tetragonal CoRhNbO6 [P42nm, tetragonal] was studied in r2SCAN+U, where its calculated band gap equals 0.00 eV. In2TeSe [P4mm] was studied in hybrid DFT (HSE06), where its calculated band gap equals 0.00 eV. monoclinic Ni5Pt7 [C2/m, monoclinic] was studied in hybrid DFT (HSE06), where its calculated band gap equals 0.00 eV. Within hybrid DFT (HSE06), NaMgNpBr6 [P-31c] is found to have a calculated band gap of 3.76 eV. Within DFT (r2SCAN), Heusler Fe2TiSn [Fm-3m] is found to have a calculated band gap of 0.00 eV. Within DFT (r2SCAN), monoclinic Ba8Rh2Pd [C2/m, monoclinic] is found to have a calculated band gap of 0.00 eV. tetragonal YPaN2Te [I4mm, tetragonal] was studied in hybrid DFT (HSE06), where its calculated band gap equals 1.91 eV. Within hybrid DFT (HSE06), Cs2AuO2 [I4/mmm] is found to have a calculated band gap of 1.29 eV.